Q: What does PET-OMat-S+D3(BJ) (machine-learned potential) give for CsAgHgSe2 (space group I-4m2, tetragonal)?
A: The E_form is -0.51 eV/atom.

Q: What does OFR2 give for HfVAl2 (space group I4/mmm, tetragonal) (remark: doubtful: it includes the strain energy of another functional's geometry)?
A: The E_form is -0.28 eV/atom.

Task: estimate the WC result for La4Pt2Cu3Ag3 (space group Fmm2, orthorhombic) (remark: doubtful: it includes the strain energy of another functional's geometry).
Answer: E_form -0.40 eV/atom

Task: estimate the revTPSS result for T2-MgAl2C2 (remark: doubtful: it includes the strain energy of another functional's geometry).
Answer: E_form -0.19 eV/atom

Task: estimate the LAK result for AlGeP (space group P3m1, trigonal) (remark: doubtful: it includes the strain energy of another functional's geometry).
Answer: E_form -0.43 eV/atom

In the lab, PdAl (phase not stated) shows a formation enthalpy of -180 kJ/mol, or -0.95 eV/atom.
Q: What does RPA@r2SCAN give for B2 PdAl?
A: The E_form is -0.89 eV/atom.

Q: What does r²SCAN give for PdHgS2 (space group P3m1, trigonal) (remark: doubtful: it relaxed to a cell whose proportions differ from the given one's by over 8%)?
A: The E_form is -0.19 eV/atom.

Q: What does PBEsol give for InB4N4P (space group R3m, rhombohedral)?
A: The E_form is -0.29 eV/atom.

Task: estimate the r2SCAN+SOC result for Pb3ZnSe4 (space group P4/mmm, tetragonal).
Answer: E_form -0.49 eV/atom

Task: estimate the LDA result for YAu2Al3 (space group P6/mmm, hexagonal).
Answer: E_form -0.67 eV/atom

Task: estimate the HSE06 result for RuCu2Al (space group F-43m, cubic).
Answer: E_form -0.20 eV/atom

Task: estimate the HSE06 result for MgZrRhAl (space group F-43m, cubic).
Answer: E_form -0.73 eV/atom

Task: estimate the PET-OMat-S+D3(BJ) (machine-learned potential) result for Lu2IClBr4 (space group P1, triclinic).
Answer: E_form -2.15 eV/atom

Task: estimate the r²SCAN result for Hf2ZnGa5 (space group Cmmm, orthorhombic).
Answer: E_form -0.34 eV/atom

Task: estimate the LDA result for Zr4ZnC2Sb (space group P-6m2, hexagonal) (remark: doubtful: it includes the strain energy of another functional's geometry).
Answer: E_form -0.73 eV/atom

Task: estimate the PBEsol result for Cd2SrS3 (space group Immm, orthorhombic).
Answer: E_form -1.08 eV/atom

Q: What does PBEsol give for ScInN2 (space group R3m, rhombohedral)?
A: The E_form is -0.84 eV/atom.

Q: What does optB88-vdW give for Mg3PdAl3Ge2 (space group P-62m, hexagonal) (remark: doubtful: it includes the strain energy of another functional's geometry)?
A: The E_form is -0.37 eV/atom.

Q: What does r2SCAN+SOC give for In5GaAs2Bi4 (space group C2, monoclinic)?
A: The E_form is -0.13 eV/atom.

Q: What does PET-OMAD-S (machine-learned potential) give for LaRhPb3 (space group I4mm, tetragonal)?
A: The E_form is -0.31 eV/atom.

Task: estimate the vdW-DF result for ScAl2N3 (space group Imm2) (remark: doubtful: it includes the strain energy of another functional's geometry).
Answer: E_form -1.68 eV/atom

Q: What does PBEsol give for ZnGa2SiN4 (space group I-42m, tetragonal)?
A: The E_form is -0.74 eV/atom.

Task: estimate the LAK result for Ta2WGeSi5 (space group C2, monoclinic) (remark: doubtful: it includes the strain energy of another functional's geometry).
Answer: E_form -0.21 eV/atom

Q: What does MACE-MPA-0 (machine-learned potential) give for Ta2Mo (space group P4/mmm, tetragonal)?
A: The E_form is -0.13 eV/atom.